DFT results

Y2CrVO8 [F222] by r2SCAN+U => mean atoms-in-molecules (AIM) basin volume for Y 12.0 Å3, mean atoms-in-molecules (AIM) basin volume for Cr 7.6 Å3, mean atoms-in-molecules (AIM) basin volume for V 7.4 Å3, mean atoms-in-molecules (AIM) basin volume for O 15.0 Å3
La6Pt2AsSe3 [C2/m] by r2SCAN+rVV10 => mean atoms-in-molecules (AIM) basin volume for La 22.8 Å3, mean atoms-in-molecules (AIM) basin volume for Pt 34.4 Å3, mean atoms-in-molecules (AIM) basin volume for As 34.2 Å3, mean atoms-in-molecules (AIM) basin volume for Se 33.9 Å3
Co2Ni7Pt2 [C2/m] by r²SCAN => mean atoms-in-molecules (AIM) basin volume for Co 10.7 Å3, mean atoms-in-molecules (AIM) basin volume for Ni 10.5 Å3, mean atoms-in-molecules (AIM) basin volume for Pt 16.2 Å3
Ni4Al3Si [R3] by r²SCAN => mean atoms-in-molecules (AIM) basin volume for Ni 16.1 Å3, mean atoms-in-molecules (AIM) basin volume for Al 5.5 Å3, mean atoms-in-molecules (AIM) basin volume for Si 12.9 Å3
V9GaGeSi [Pmm2] by r²SCAN => mean atoms-in-molecules (AIM) basin volume for V 11.7 Å3, mean atoms-in-molecules (AIM) basin volume for Ga 16.9 Å3, mean atoms-in-molecules (AIM) basin volume for Ge 18.2 Å3, mean atoms-in-molecules (AIM) basin volume for Si 17.6 Å3
Cs2NaLuI6 [Fm-3m] by r2SCAN+rVV10 => mean atoms-in-molecules (AIM) basin volume for Cs 43.7 Å3, mean atoms-in-molecules (AIM) basin volume for Na 9.4 Å3, mean atoms-in-molecules (AIM) basin volume for Lu 14.9 Å3, mean atoms-in-molecules (AIM) basin volume for I 53.4 Å3
Cu2MgCr4S8 [R-3m] by r²SCAN => mean atoms-in-molecules (AIM) basin volume for Cu 14.0 Å3, mean atoms-in-molecules (AIM) basin volume for Mg 5.3 Å3, mean atoms-in-molecules (AIM) basin volume for Cr 9.7 Å3, mean atoms-in-molecules (AIM) basin volume for S 22.5 Å3
La2Pt4Ge3As [P-4m2] by r²SCAN => mean atoms-in-molecules (AIM) basin volume for La 21.0 Å3, mean atoms-in-molecules (AIM) basin volume for Pt 22.5 Å3, mean atoms-in-molecules (AIM) basin volume for Ge 15.6 Å3, mean atoms-in-molecules (AIM) basin volume for As 17.2 Å3
ZrMoFe [Amm2] by r²SCAN => mean atoms-in-molecules (AIM) basin volume for Zr 14.9 Å3, mean atoms-in-molecules (AIM) basin volume for Mo 19.4 Å3, mean atoms-in-molecules (AIM) basin volume for Fe 15.6 Å3
Ba5Ge2Sb [I4/mcm] by r²SCAN => mean atoms-in-molecules (AIM) basin volume for Ba 33.6 Å3, mean atoms-in-molecules (AIM) basin volume for Ge 41.9 Å3, mean atoms-in-molecules (AIM) basin volume for Sb 58.9 Å3
Sc2GaAl3 [Fmmm] by r²SCAN => mean atoms-in-molecules (AIM) basin volume for Sc 12.2 Å3, mean atoms-in-molecules (AIM) basin volume for Ga 26.5 Å3, mean atoms-in-molecules (AIM) basin volume for Al 19.0 Å3
CsBeInI4 [P21/m] by r2SCAN+rVV10 => mean atoms-in-molecules (AIM) basin volume for Cs 40.4 Å3, mean atoms-in-molecules (AIM) basin volume for Be 2.6 Å3, mean atoms-in-molecules (AIM) basin volume for In 31.1 Å3, mean atoms-in-molecules (AIM) basin volume for I 49.7 Å3
SrPdGa6 [P4/mmm] by r²SCAN => mean atoms-in-molecules (AIM) basin volume for Sr 19.1 Å3, mean atoms-in-molecules (AIM) basin volume for Pd 20.3 Å3, mean atoms-in-molecules (AIM) basin volume for Ga 19.3 Å3
CaPtGeSi [Cmcm] by r²SCAN => mean atoms-in-molecules (AIM) basin volume for Ca 13.7 Å3, mean atoms-in-molecules (AIM) basin volume for Pt 26.5 Å3, mean atoms-in-molecules (AIM) basin volume for Ge 25.4 Å3, mean atoms-in-molecules (AIM) basin volume for Si 11.9 Å3
BaMnFeF7 [C2/c] by r2SCAN+U => mean atoms-in-molecules (AIM) basin volume for Ba 23.3 Å3, mean atoms-in-molecules (AIM) basin volume for Mn 10.0 Å3, mean atoms-in-molecules (AIM) basin volume for Fe 7.2 Å3, mean atoms-in-molecules (AIM) basin volume for F 13.5 Å3
MgZnAl4 [Cmc21] by r²SCAN => mean atoms-in-molecules (AIM) basin volume for Mg 5.9 Å3, mean atoms-in-molecules (AIM) basin volume for Zn 20.0 Å3, mean atoms-in-molecules (AIM) basin volume for Al 18.5 Å3